Calculated properties

Crystal  Symmetry  System  Functional  Remark  Result  experimental value
MgSc2GeN4  I-42m  -1.5% uniaxial strain along [100], other dimensions held  HSE06  -  theoretical energy band gap 4.07 eV  -
Hf3TiBi2As2  #156  -  optB88-vdW  -  enthalpy of formation -0.62 eV/atom  -
BaEuAg2Cu2Ge4  C222  -1% uniaxial strain along [001]  HSE06  -  theoretical energy band gap 0.00 eV  -
K2TlAs  #38  -  SevenNet-0 (machine-learned potential)  -  lowest zone-center optical phonon frequency (negative if imaginary) 36.62 cm^-1  -
Cd2Zn3Ga3  R32  +3% biaxial strain in the (0001) plane  PBEsol  -  volume 17.6 Å^3/atom  -
TiNb2CrN4  #160  -  r2SCAN  -  total magnetic moment per atom 0.26 μ_B/atom  -
Ga2AlP3  #8  pressurized to 2 GPa  PBEsol  -  theoretical energy band gap 1.38 eV  -
guanajuatite (Bi2Se3)  -  (001) in-plane biaxial strain of +0.75%  PBEsol  -  theoretical smallest direct gap 0.899 eV  unstrained Bi2Se3 (tetradymite, R-3m): band gap = 0.27 eV (298 K)
Sb4SSe5  C2/m  -3.6% biaxial strain in the (001) plane  MS1  -  density of states N(E) averaged over approximately EF ± 0.2 eV 0.225 states/eV per atom  -
WO3  #113  uniaxial [001] strain of -2.4%  M06-SX  doubtful: the cell's symmetry or starting geometry may have kept it from a lower structure  theoretical smallest direct gap 3.361 eV  unstrained WO3 (P21/c): smallest direct gap = 3.5 eV (direct optical gap, photoelectrochemical)
LuC2  #15  -  PBEsol  -  elastic Debye temperature θD 348.4 K  -
Li2TaBiO6  R3  +3% shear strain between [0001] and [11-20]  PBEsol  -  absorption edge at α = 10 μm⁻¹ 2.201 eV; optical reflectivity at a wavelength of 589 nm 28.42 %; n at 589 nm 3.255; 589 nm extinction coefficient 0.292; n at 193 nm 1.688; 193 nm extinction coefficient 1.213  -